OH-terminated α-cristobalite SiO2(101) bearing 4.9 single Si–OH groups per square nanometer, O atom (in C6H20HfLaN3O2; bonded to 2 H and La; donating an H bond to O) of the adsorbed product of the step La-O-H* + Hf(NMe2)4 → La-O-Hf(NMe2)3* + HNMe2 (earlier: LaCp3 binds at O-H and loses Cp as CpH, then H2O replaces the grafted group's Cp with OH, releasing CpH (twice)), θ = 0.61 nm⁻²
functional: r2SCAN ΔSCF on r2SCAN+rVV10 geometries
remark: its lab check passed, but had no case like this; the product may have lower forms; less sure, as electrons probably drifted into a level that the hole pulls down
oxygen 1s ionisation energy referred to the adsorbate-free surface's vacuum level after calibration against a single measured line: 539.53 eV
ΔBE(O 1s) vs. the substrate peak: 1.56 eV
final-state (screening) contribution to the O 1s binding energy shift from the substrate line: 0.79 eV